Calculated properties

Within LC-ωPBE-D3(BJ)/SMD//B3LYP-D4, the aqueous cleavage of the Ge-Ge bond of GeH3-GeH3 (a cluster model of germanium) by OH⁻ with N(CH3)4⁺ (3 further explicit waters, etchant at 1 mol/L, its parts already together, direct path with no adduct) (remark: this method missed its lab check; the change with temperature is unreliable; a structure keeps a stray imaginary mode; ωB97M-V's barriers for Ge and SiGe are far above those from measured etch rates) is found to have a common logarithm of the transition-state theory (TST) rate per bond per second with 1 molar pre-associated etchant at 80 °C of -4.3. Within optB88-vdW on rev-vdW-DF2 geometries, an ordered monolayer of the phosphonic acid C4H11O3P (R-PO(OH)2 → RPO3* + H2, R = butyl) on bare Ta(110) (4.35 molecules per nm², 1 per cell) (remark: not checked against measurements; noisy by about 0.05 eV) is found to have a substrate workfunction (WF) before SAM deposition of 4.99 eV. Fe on Ga's site next to Hf on Ga's site in β-Ga2O3 in C2/m (in its lowest form at each charge) was studied in DD-r2SCAN (remark: the supercell may bias an open shell's anisotropy; not checked against measurements), where its lowest eigenvalue of the elastic dipole tensor in charge state 0 (positive for lattice expansion) equals 14.4 eV, its intermediate eigenvalue of the elastic dipole tensor in charge state 0 (positive for lattice expansion) equals 16.1 eV and its maximum eigenvalue of the elastic dipole tensor P_ij for q = 0 (positive = expansive) equals 17.2 eV. The hydrogen–gallium complex (H_{i}–Ga_{Ge}) in rutile germanium dioxide (energetically preferred configuration in each charge state) was studied in r2SCAN (remark: not checked against measurements), where its lowest eigenvalue of the elastic dipole tensor in charge state 0 (positive for lattice expansion) equals 4.1 eV, its intermediate eigenvalue of the elastic dipole tensor in charge state 0 (positive for lattice expansion) equals 7.9 eV and its maximum eigenvalue of the elastic dipole tensor P_ij for q = 0 (positive = expansive) equals 11.3 eV. Within binary-encounter-Bethe (BEB) theory on G0W0 levels//ωB97X-D3(BJ), gaseous TiH(vinyl)3 (name: hydridotrivinyltitanium) (remark: not checked against measurements) is found to have a total ionization cross section at an incident electron energy of 10 eV of 0.306 Å², a total ionization cross section at an incident electron energy of 12 eV of 1.92 Å², a total ionization cross section at an incident electron energy of 15 eV of 4.60 Å², a total ionization cross section at an incident electron energy of 20 eV of 9.22 Å², a total ionization cross section at an incident electron energy of 30 eV of 15.6 Å² and a total ionization cross section at an incident electron energy of 50 eV of 20.4 Å². Within r2SCAN on HSE06 geometries, a manganese atom occupying a hafnium lattice site in HZO (HfZrO4) in Pc, monoclinic (polar orthorhombic phase, Hf and Zr in alternate (001) planes, charge -2, spin 5/2, about C1 symmetry, nucleus: Hf with 7 O at 2.05 to 2.28 Å, 3.69 Å from the atom with the most spin) is found to have a site spin magnetisation (Voronoi-cell integration) of 0.007 electrons. A cobalt atom occupying an aluminum lattice site in niobium trialuminide (NbAl3) in I4/mmm, tetragonal (lowest-energy inequivalent site) was studied in optB86b-vdW on r2SCAN geometries (remark: not checked against measurements), where its defect formation energy of dissolved Co, chemical potentials fixed by bulk Co and bulk Al equals 1.13 eV. the reaction cyclo[CCHCHCHCHCHCHCH]* → CHCHCHCHCHCCHCH* on Al/Cu-terminated η2-CuAl(001) (axes b < c < a) was studied in rev-vdW-DF2 (remark: this method missed its lab check), where its activation energy from the adsorbed reactant equals 1.26 eV. B on Si's site near the interface of pseudomorphic Si0.75Ge0.25 on Si(001) (3.4 Å from interface 1 on the Si side) was studied in TASK (remark: one site in one model; shallow levels aren't counted), where its defect charge q stable over the whole Si0.75Ge0.25 bandgap equals -1 e. the decomposition of SiBrCl2* to SiBrCl* and Cl* on the Sc/Si-terminated (010) surface of ScSi indexed with c < a < b was studied in r2SCAN+rVV10//rev-vdW-DF2 (remark: not checked against measurements), where its reaction energy relative to isolated adsorbed species, without coadsorbate interactions equals -1.27 eV. A boron atom occupying an oxygen lattice site in indium gallium zinc oxide (ZnInGaO4) in R3m, rhombohedral (ordered model, O site with 3×Ga + 1×Zn coordination, q = +3 e, B moves off the site into a vacancy-plus-interstitial-like geometry, carrier scattering neglected, average over directions) was studied in r2SCAN + T-matrix and Boltzmann transport (remark: this method missed its lab check on dopants that give free carriers; the defect's scattering is probably a little low; the real, disordered material conducts heat much less well; its structure depends on the supercell's size), where its lattice thermal conductivity κ_L (300 K, 1e17 defects/cm³) equals 24.0 W m⁻¹ K⁻¹, its κ_lat(300 K) at a defect concentration of 1×10¹⁸ cm⁻³ equals 23.7 W m⁻¹ K⁻¹, its lattice thermal conductivity at 300 K for a defect concentration of 1 × 10¹⁹ cm⁻³ equals 21.5 W m⁻¹ K⁻¹, its phonon thermal conductivity at 300 K and a defect density of 1 × 10²⁰ cm⁻³ equals 13.9 W m⁻¹ K⁻¹ and its κ_lat(300 K) at a defect concentration of 1×10²¹ cm⁻³ equals 6.28 W m⁻¹ K⁻¹. Within r2SCAN, vacant Ga site near the interface of pseudomorphic Al0.5Ga0.5N on GaN(0001) (Al0.5Ga0.5N side, 1.6 Å from interface 1, adjacent GaN (0001) with Ga polarity, 4 N bonded site) (remark: one site in one model; the defect moves or rebonds away from this site; a broken-symmetry spin state; the same calculation in HSE06 missed its lab check) is found to have a spacing of the (q/q−1) and (q+1/q) charge transition levels, U_eff = ε(q/q−1) − ε(q+1/q), at q = +2 of -0.70 eV and a spacing of the (q/q−1) and (q+1/q) charge transition levels, U_eff = ε(q/q−1) − ε(q+1/q), at q = +1 of 0.34 eV. The reaction SiCl4(g) → SiCl3* + Cl* (dissociative adsorption; the two halves go to neighbouring atoms of two dimers in one row) at whichever two nearby dimer atoms give the lowest path (bare Ge and bare Ge) on bare Ge(001)-2×1 surface (surface cell area 2.56 nm²) was studied in r2SCAN+rVV10 (remark: this method missed its lab check on barriers; a lower path may exist), where its activation barrier relative to the adsorbed state equals 0.41 eV, its ΔE_TS with reactants at infinite separation as reference equals -0.02 eV, its backward reaction barrier equals 1.52 eV and its E_a,overall (largest energy increase from any state to a later one) equals 0.41 eV. Within LC-ωPBE-D3(BJ)/SMD//B3LYP-D4, Sn–O bond cleavage in SnF3-OSn(OH)3 (a cluster model of SnO2) by HF2⁻ in aqueous solution (with 3 extra explicit water molecules and 1 M etchant, route where the new group first attaches to the metal) (remark: this method missed its lab check; includes the metal's uptake of water; the metal may hold too few waters; forms with a further bridge, which can be much lower, were left out) is found to have a G(reactant complex) − G(separated reactants) at 25 °C of -162.1 kJ mol⁻¹, a ΔG‡(TS1) vs. separated reactants (Sn–F formation + H transfer, 25 °C) of -111.7 kJ mol⁻¹, a G_rel of the 1st intermediate (intact bond, new metal-bound group other than H2O, T = 25 °C, referenced to separated reactants) of -197.2 kJ mol⁻¹, a Gibbs energy of the second transition state relative to the separated reactants (Sn-F forms, Sn-O breaks and H transfer, 25 °C) of -117.7 kJ/mol, a second-intermediate free energy referenced to the free reactants (bond not yet broken, entering group other than water bonded to the metal, 25 °C) of -211.9 kJ mol⁻¹ and a Gibbs free energy of TS3 (Sn-O bond cleavage) relative to the separated reactants at 25 °C of -125.6 kJ mol⁻¹. the homogeneous gas-phase protolytic reaction between Mo(CH3O)F5 and CH3OH producing Mo(CH3O)2F4 and HF was studied in r2SCAN-D4//ωB97X-D3(BJ) (remark: the same calculation in ωB97M-V missed its lab check on activation energies), where its Δ‡H at 298 K (singlet PES, referenced to separated reactants) equals 26.1 kJ mol⁻¹. Within r2SCAN+rVV10//rev-vdW-DF2, H transfer from adsorbed HCOOH to the surface, leaving adsorbed COOH, on Rh(111) already bearing 1.9 MeCp ligands per square nanometer (1.57 nm² surface supercell) (remark: the same calculation in rev-vdW-DF2 missed its lab check on clean surfaces' barriers; the slab's lower magnetic state isn't used) is found to have an activation energy from the adsorbed reactant of 0.32 eV and a reverse E_a relative to isolated adsorbed products of 1.26 eV.